DFT results

We ran r2SCAN+rVV10 shifted to the HSE06 gap on KScIn2Cl6 (R-3) and found that its n∞ is 1.91, its ion-clamped dielectric constant is 3.65, its index of refraction at 589 nm is 1.98, its double refraction at long wavelengths is 0.022, its 589 nm birefringence is 0.025 and its Abbe no. is 19.
When orthorhombic AuBa2S3 (Immm, orthorhombic) is calculated with r2SCAN+rVV10, the L* value is 49, the color coordinate a* is 5, the CIELAB b* is -5 and the C* value in CIELAB color space is 7.